Computed values

* amorphous In<sub>3</sub>GaZn<sub>2</sub>O<sub>8</sub> with an amorphous Al<sub>2</sub>O<sub>3</sub> overlayer, Ga atom (bonded to 5 O at 1.85 to 2.14 Å; 3.0 Å from the defect's centre; 6.2 Å into the amorphous In3GaZn2O8 from the interface) at an O vacancy (charge +2; 6.8 Å into the amorphous In3GaZn2O8 from the interface) in a stack: HSE06 ΔSCF (remark: atoms' shifts narrowly missed their lab check; one small model of the interface; includes a wider rearrangement of the stack; an unsure alignment) core-level Ga 2p binding-energy shift (relative to the same atom without the defect) 0.07 eV
* amorphous oxide of In and Ga in the atomic ratio 2:1, O atom (of a hydroxyl; neighbours In at 2.13 Å (which has 5 O), In at 2.14 Å (6 O); H at 0.977 Å; 0.98 Å from the defect) at interstitial H (charge +1; as a hydroxyl; nearest metals In at 2.6 Å, In at 2.8 Å, In at 2.8 Å, Ga at 3.3 Å and In at 3.6 Å): LAK with a full core hole on r²SCAN geometries (remark: such values missed their lab check; a learned potential made the glass) shift of the onset of the O K-edge absorption (relative to the same atom without the defect) 1.42 eV, shift of the centroid of the O K-edge absorption (relative to the same atom without the defect) 0.95 eV
* gaseous SeCl(OSiMe3), name: chloro(trimethylsiloxo)selenium: binary-encounter-Bethe (BEB) theory on Hartree-Fock orbitals with an ωB97M-V threshold (remark: not checked against measurements) total electron-impact ionization cross section at 10 eV 0.302 Å², total electron-impact ionization cross section at 12 eV 0.778 Å², total electron-impact ionization cross section at 15 eV 2.38 Å², total electron-impact ionization cross section at 20 eV 6.86 Å², total electron-impact ionization cross section at 30 eV 13.2 Å², total electron-impact ionization cross section at 50 eV 18.5 Å²
* RuTi (Pm-3m), Cr impurity, chemical potentials bounded by the elemental phases or spontaneous vacancy formation, competing compounds not considered: RPBE on r²SCAN geometries (remark: the same calculation in r2SCAN missed its lab check; this route is in doubt) equilibrium activation energy of diffusion by Ru vacancies, from its most stable site (Ru-rich) 7.21 eV, equilibrium activation energy of diffusion by Ti vacancies, from its most stable site (Ru-rich) 4.31 eV, equilibrium activation energy of diffusion by Ru vacancies, from its most stable site (Ti-rich) 5.00 eV, equilibrium activation energy of diffusion by Ti vacancies, from its most stable site (Ti-rich) 8.02 eV
* H<sub>2</sub>O adsorbed on C<sub>6</sub>H<sub>6</sub>-precovered Mo(110) with 1.7 C<sub>6</sub>H<sub>6</sub> per nm², supercell area of 1.75 nm²: rev-vdW-DF2 (remark: this method missed its lab check on clean surfaces) adsorption energy (negative if bound) -0.63 eV
* cubic boron arsenide (F-43m), Bi replacing B (Bi<sub>B</sub>), spin magnetic moments of 0 and 1 μB in charge states +2 and +1, respectively: r2SCAN (remark: such values missed their lab check) relaxation energy (charge +2, from the geometry of charge +1) 0.08 eV, Huang Rhys factor (charge +2, from the geometry of charge +1) 2.3, effective phonon energy (charge +2, along the +2/+1 configuration coordinate) 34 meV, relaxation energy (charge +1, from the geometry of charge +2) 0.08 eV, Huang Rhys factor (charge +1, from the geometry of charge +2) 2.3, effective phonon energy (charge +1, along the +2/+1 configuration coordinate) 33 meV
* Al<sub>0.75</sub>Sc<sub>0.25</sub>N in the NaCl (B1) structure containing 8.33% calcium and 8.33% titanium on the metal sites, fully relaxed, single Al<sub>28</sub>Sc<sub>12</sub>Ti<sub>4</sub>Ca<sub>4</sub>N<sub>48</sub> SQS: PBEsol (remark: the same calculation in r2SCAN+rVV10 missed its lab check) energy relative to the wurtzite phase 38.6 meV per formula unit
* Si vacancy near the Si<sub>4</sub>O<sub>5</sub>N<sub>2</sub>/Si(001) interface, 1.0 Å into the Si from interface 1, at a site bonded to 1 O + 3 Si, Fermi level at the VBM of Si, against Si: HSE06 (remark: one site in one model; a nearby site is lower; a lower state of another sort isn't counted; not checked against measurements) formation energy (charge -1) 4.45 eV
* reaction Rh(Me-amd)(CO)2* → Rh(Me-amd)(CO)* + CO* on Rh(111) precovered with 10.2 Si per nm², 1.57 nm² cell, Me-amd: N,N'-dimethylacetamidinate: r²SCAN+rVV10//rev-vdW-DF2 (remark: the same calculation in rev-vdW-DF2 missed its lab check on clean surfaces' barriers; the surface itself rearranges; the barrier may be too high, as the path starts above the reactants' lowest state; the slab's lower magnetic state isn't used) activation barrier from the adsorbed reactant 0.94 eV
* amorphous indium gallium zinc oxide with an atomic ratio of In:Ga:Zn = 3:2:1, Zn atom (neighbours O at 1.97, 1.99 and 2.00 Å; H at 1.71 Å; nearest metal Ga at 3.06 Å; 1.71 Å from the defect) at interstitial H (charge -1; as H on metal; nearest metals Zn at 1.7 Å, In at 1.8 Å, In at 2.6 Å, In at 3.3 Å and Ga at 3.7 Å): r2SCAN (remark: not checked against measurements; a learned potential made the glass; usually not the lowest form at this charge; without the cell's charged background, about 0.2 eV higher per unit of positive charge; with the core hole its sign may differ) initial-state Zn 1s binding-energy shift (relative to its element's mean in the defect-free film) 0.58 eV, initial-state Zn 1s binding-energy shift (relative to the same atom without the defect) 0.56 eV
* bare wurtzite ZnO(10-10), reaction AlCl3 → AlCl2* + Cl* (dissociative adsorption), cell area 1.34 nm²: HSE06-D3(BJ)//r²SCAN+rVV10 (remark: not checked against measurements) adsorption energy before reaction (negative if bound) -3.87 eV, reaction energy (from the separated reactants to the product) -3.81 eV, reaction energy (from the separated reactants to the product, at the best site found) -4.02 eV
* free-standing Hf<sub>0.5</sub>Zr<sub>0.5</sub>O<sub>2</sub> slab (parent phase: tetragonal P42/nmc, orientation: (100), cation layers: 8), top and bottom each with 3 extra O as peroxide per 37 Å² cell, alternating atomic layers of Hf and Zr, (hkl) in the 3.6 × 3.6 × 5.2 Å setting: one-shot HSE06 on r²SCAN+rVV10 orbitals and geometries (remark: not checked against measurements) energy of the crystal that it was cut from relative to the bulk monoclinic (P21/c) phase 125.5 meV per cation
* amorphous Ga2O3, O atom (neighbours Ga at 1.92 Å (which has 4 O), Ga at 2.00 Å (4 O), Ga at 2.01 Å (5 O), Ga at 2.34 Å (5 O); 2.07 Å from the defect) at an O vacancy (charge +2; the missing O was bonded to 3 Ga; nearest metals Ga at 1.7 Å, Ga at 2.1 Å, Ga at 2.8 Å, Ga at 3.1 Å and Ga at 3.6 Å), 1 eV broadening, energy scale calibrated to ZnO's measured peak: r²SCAN with half a core hole (remark: not checked against measurements; a learned potential made the glass; includes a lasting rearrangement of the glass) peak cross-section of the O K-edge absorption (1st of 2 peaks) 1.28 Mb, peak cross-section of the O K-edge absorption (2nd of 2 peaks) 1.02 Mb
* hexafluoroacetylacetone (enol) adsorbed on fluorinated rutile TiO2(110), with 5.2 terminal F and 5.2 bridging F per nm², non-dissociative adsorption, θ = 0.87 nm⁻²: rev-vdW-DF2//r²SCAN+rVV10 (remark: not checked against measurements; depends on the slab's thickness; the surface is metastable, as it has a lower form) adsorption energy (negative if bound) -0.41 eV
* amorphous oxide of In and Zn in the atomic ratio 1:5, O atom (bonded to 4 Zn; 3.46 Å from the defect) at interstitial H (charge -1; as H on metal; nearest metals Zn at 1.7 Å, Zn at 1.7 Å, Zn at 1.9 Å, Zn at 3.1 Å and Zn at 3.2 Å): HSE06 on r²SCAN geometries (remark: such values missed their lab check; a learned potential made the glass; usually not the lowest form at this charge; the sign means little, as η is near 1) quadrupole coupling C_Q of ¹⁷O -2.16 MHz
* magnesium oxide (MgO), B replacing Mg (B<sub>Mg</sub>), spin magnetic moments of 1 and 0 μB in charge states 0 and -1, respectively: DD-r²SCAN + one-dimensional multiphonon theory with HSE06 coupling (remark: a lower electronic state was found; one vibration describes it poorly; such values missed their lab check badly, and real capture can be far faster) direct multiphonon capture cross-section at 300 K (electron capture at charge 0) 5.8e-19 cm²
* monoclinic ZrO2 (P21/c), vanadium (V, which isn't a vacancy) on Zr's site, charge +2, spin 1/2, about C1 symmetry, nucleus: O with 3 Zr at 2.15 to 2.22 Å and 1 O at 2.42 Å, with the most spin: r²SCAN on HSE06 geometries (remark: a lower, rearranged state exists; in a test radical the isotropic part was over 25% off the all-electron value) isotropic ¹⁷O hyperfine coupling a -89.2 MHz, axial ¹⁷O hyperfine coupling b (A∥ = a + 2b) -109 MHz
* intact Zn–O bond near the amorphous HfO<sub>2</sub>/amorphous InGaZn<sub>4</sub>O<sub>7</sub> interface, 1.9 Å into the amorphous InGaZn4O7 from interface 2, total charge 0, reaction: Zn-O + H2O → Zn-OH + H-O: HISS (remark: one path at one site in one model; the top is that of the reactants' approach, before the bond breaks; not checked against measurements) forward barrier 0.83 eV, reverse barrier 0.37 eV
* In<sub>0.5</sub>Ga<sub>0.5</sub>As (110) surface, bare before adsorption, with 2.7 × 10¹⁴ Cl atoms/cm² adsorbed, removal of one surface atom as AsCl3(g), 1.46 nm² supercell: RPBE//r²SCAN+rVV10 (remark: not checked against measurements; a rebuilt layer, which a real surface needn't reach; an upper bound; the alloy is an ordered stand-in) removal energy (at the easiest site found, with any ligands taken from the surface) 2.64 eV
* ligand-exchange intermediate for TiF<sub>4</sub>(g) + Ga(CH<sub>3</sub>)<sub>3</sub>(g) → Ti(CH<sub>3</sub>)F<sub>3</sub>(g) + Ga(CH<sub>3</sub>)<sub>2</sub>F(g), in the singlet state, with the new bonds and those yet to be cleaved: PW6B95-D3(BJ)//ωB97X-D3(BJ) (remark: not checked against measurements) enthalpy at 298 K relative to the separated reactants -1.5 kJ/mol
* gas-phase reaction WCl4(NMe2)2 → WCl3(NMe2)2 + Cl: a collision-limit estimate on ωB97M(2)//PBE0-D3(BJ) (remark: not checked against measurements) log10 of an upper bound on the high-pressure rate constant in s⁻¹ (400 °C) -2.4
* Ba/Ta co-doped tetragonal ZrO<sub>2</sub> (P42/nmc) with 6.25% Ba and 12.5% Ta on the cation sites, fully relaxed, single Zr<sub>26</sub>Ta<sub>4</sub>Ba<sub>2</sub>O<sub>64</sub> SQS: LDA (remark: the same calculation in r2SCAN+rVV10 missed its lab check; the tetragonal cell is distorted, and is tetragonal only on average) energy relative to the polar Pca21 phase -17.7 meV per formula unit
* tungsten carbide (WC) (P-6m2), vacancy-mediated migration of Ti, on the W sublattice, in a pair with one W vacancy: RPBE on r²SCAN geometries (remark: not checked against measurements; activation energies built on it missed their lab check) migration barrier (within the (001) plane) 3.78 eV, upper bound on the migration barrier (in all three dimensions) 4.03 eV, top of the highest hop in which the guest moves (above the lowest guest-vacancy pair) 2.14 eV
* amorphous oxide of In and Ga in the atomic ratio 3:1, O atom (bonded to 3 In; 3.68 Å from the defect) at interstitial H (charge +1; as a hydroxyl; nearest metals Ga at 2.4 Å, In at 2.6 Å, In at 2.7 Å, In at 2.9 Å and In at 3.1 Å): LAK on r²SCAN geometries (remark: such values missed their lab check; a learned potential made the glass; the sign means little, as η is near 1) quadrupole coupling C_Q of ¹⁷O -1.68 MHz